With r²SCAN+rVV10, we obtain for In4SnSe8 (R3m) a bulk modulus of 48 GPa.

Calculations on PdGeSe (P2_13, No. 198) with r²SCAN+rVV10 yield a bulk modulus of 114 GPa.

With r2SCAN, we obtain for intermetallic TmCuAl (P-62m, No. 189) a bulk modulus of 95 GPa.

Calculations on Sc6Al2C (Fm-3m) with r2SCAN yield a bulk modulus of 78 GPa.

Calculations on intermetallic Sc3Au4Ga7 (C2/m, No. 12) with PBEsol yield a bulk modulus of 107 GPa.

Calculations on CaMg2F6 (calcium magnesium fluoride) (P4_2/mnm, No. 136) with r2SCAN yield a bulk modulus of 92 GPa.

Calculations on Cu2ZnSnTe2Se2 (P1, No. 1) with r²SCAN+rVV10 yield a bulk modulus of 60 GPa.

With r²SCAN+rVV10, we obtain for CsLaNb2O7 (P4/mmm) a bulk modulus of 88 GPa.

Calculations on Cu4Zn3Ga (P4/mmm) with r2SCAN yield a bulk modulus of 134 GPa.

Calculations on Ca2In2S5 (calcium indium sulfide) (Pnma, No. 62) with r2SCAN yield a bulk modulus of 55 GPa.

Calculations on intermetallic Ca2MnIr3 (R-3m, No. 166) with r2SCAN yield a bulk modulus of 137 GPa.

Calculations on Ba10Bi7Nb3O30 (barium bismuth niobium oxide) (P-1, No. 2) with r²SCAN+rVV10 yield a bulk modulus of 131 GPa.

Calculations on ordered AgTe0.5S0.5 (Cmc2_1, No. 36) with r²SCAN+rVV10 yield a bulk modulus of 50 GPa.

Calculations on intermetallic LaGa2 (P6/mmm, No. 191) with r2SCAN yield a bulk modulus of 73 GPa.

Calculations on Ce3VO6 (R-3) with r2SCAN yield a bulk modulus of 116 GPa.

With r²SCAN+U, we obtain for TiVO4 (titanium vanadium oxide) (Amm2, No. 38) a bulk modulus of 203 GPa.

Calculations on Sc3Te2Se2 (C2/m, No. 12) with r2SCAN yield a bulk modulus of 58 GPa.

With r2SCAN, we obtain for Pd6Ag3Sb (palladium silver antimonide) (P2_1/m, No. 11) a bulk modulus of 138 GPa.

With r2SCAN, we obtain for Ga2SnO4 (Ama2) a bulk modulus of 61 GPa.

With r2SCAN, we obtain for MgSn2O3 (magnesium tin oxide) (Cmcm, No. 63) a bulk modulus of 33 GPa.

Calculations on intermetallic RbAu3Ga2 (Pnma, No. 62) with r2SCAN yield a bulk modulus of 68 GPa.

With r2SCAN, we obtain for InAlSeS2 (Cc, No. 9) a bulk modulus of 26 GPa.

Calculations on Fe3GaSi2 (iron gallium silicide) (P-3m1, No. 164) with r2SCAN yield a bulk modulus of 252 GPa.

Calculations on CaLu2O4 (Pnma) with r2SCAN yield a bulk modulus of 127 GPa.

Calculations on Hf3ZrBN3 (Pm-3m) with r2SCAN yield a bulk modulus of 246 GPa.

With r2SCAN, we obtain for RaMg2(AsO4)2 (R-3, No. 148) a bulk modulus of 66 GPa.

With r2SCAN, we obtain for TaSi (Pnma) a bulk modulus of 213 GPa.

Calculations on Ga2TeSe2 (I4_1md, No. 109) with r2SCAN yield a bulk modulus of 26 GPa.

Calculations on CuAlTeS (I2_12_12_1, No. 24) with r2SCAN yield a bulk modulus of 67 GPa.

With r2SCAN, we obtain for beta-silver(I) selenide a bulk modulus of 65 GPa.

Calculations on polonium dioxide (PoO2) (Fm-3m, No. 225) with r²SCAN+rVV10 yield a bulk modulus of 189 GPa.

Calculations on CaCd4Te5 (calcium cadmium telluride) (I-4m2, No. 119) with r²SCAN+rVV10 yield a bulk modulus of 38 GPa.